First-principles data

r2SCAN+rVV10 run on PmY2In3Te6 (space group C2/m) finished: Fermi-level density of states g(EF) in the presence of SOC = 0.017 per eV per atom
DFT (r2SCAN) run on TiNiRhIn (space group F-43m) finished: interband contribution to ε2 at 0.5 eV = 133, interband contribution to ε2 at 0.75 eV = 50, interband contribution to ε2 at 1 eV = 24, interband contribution to ε2 at 1.25 eV = 14, interband contribution to ε2 at 1.5 eV = 25, interband contribution to ε2 at 2 eV = 19
DFT (r2SCAN) run on TaVRu2Sb2 (space group Pm) finished: E_form = -0.38 eV atom⁻¹
DFT (r2SCAN) run on ScPd4Ga3 (space group R-3m) finished: product of resistivity and electron mean free path along the least favourable axis = 15.8 ×10⁻¹⁶ Ω m²
r2SCAN+U run on LiNpO2(AsO4) (space group P-1) finished: spontaneous magnetization = 0.091 T
r2SCAN+U run on NiB2S4O16 (space group C2/c) finished: avg. Bader vol. (Ni) = 8.7 Å^3, avg. Bader vol. (B) = 1.1 Å^3, avg. Bader vol. (S) = 3.5 Å^3, avg. Bader vol. (O) = 15.2 Å^3
r2SCAN+rVV10 run on LaAlBi2 (space group P6/mmm) finished: mean energy of the filled bismuth 6s states measured from the Fermi level = -10.67 eV, occupation n_6p per Bi atom = 3.3, mean energy of the filled bismuth 6p states measured from the Fermi level = -2.20 eV
DFT (r2SCAN) run on YScAg2Ge2 (space group P3m1) finished: interband contribution to ε2 at 0.5 eV = 6.2, interband contribution to ε2 at 0.75 eV = 13, interband contribution to ε2 at 1 eV = 15, interband contribution to ε2 at 1.25 eV = 14, interband contribution to ε2 at 1.5 eV = 19, interband contribution to ε2 at 2 eV = 32
r2SCAN+rVV10 shifted to the HSE06 gap run on Na4ErY3Se8 (space group R-3m) finished: real part of the refractive index at 589 nm with the electric field perpendicular to c = 2.56, refractive index nc at 589 nm = 2.39
r2SCAN+U run on BaCaFeF7 (space group P21/c) finished: volume per atom = 14.3 A^3/atom
r2SCAN+rVV10 run on Pt2Bi3Sb (space group P21), 121Sb Mössbauer spectroscopy finished: δIS (Sb, rel. to InSb) = -0.40 mm/s, antimony nuclear quadrupole coupling e²Qq = -2.08 mm/s, EFG tensor eigenvalue Vzz for Sb = 4.74 ×10²¹ V/m², EFG asymmetry parameter η at the Sb site = 0.34
DFT (r2SCAN) run on LaCuGaAl2 (space group Imm2) finished: unscreened Drude plasma energy = 4.46 eV, minimum principal-axis bare plasma energy ħω_p,min = 3.92 eV, first (lowest) plasmon energy = 13.38 eV, quasi-static Q_LSPR (−ε1/ε2) at 633 nm = 0.05, fraction of incident sunlight absorbed by an opaque specimen = 40 %, luminous transmittance T_lum for a 10 nm thin film = 19 %